We ran PET-MAD-S 1.6 (machine-learned potential) on a 2D sheet of In4Ga2SeS5 and found that its energy of mixing from In2GaSe3 and In2GaS3 as such sheets is 0.778 meV/atom.